crystal	case	functional	remark	initial-state Zn 1s binding energy relative to the average for zinc in the defect-free film [eV]	Zn 1s binding energy shift in the initial-state approximation, relative to the same atom without the defect [eV]
InGaZnO4 in the amorphous state	Zn atom (bonded to 4 O; to 3 O without the defect; 2.28 Å from the defect) at interstitial H (charge -1; as a hydroxyl; nearest metals Zn at 2.3 Å, Zn at 2.5 Å, Ga at 2.6 Å, Zn at 2.6 Å and Ga at 2.7 Å)	r²SCAN	not checked against measurements; a learned potential made the glass; metals trap two of the electrons, and in HSE06 such forms are almost never as stable as charge +1; without the cell's charged background, about 0.2 eV higher per unit of positive charge; with the core hole its sign may differ	-0.44	-1.25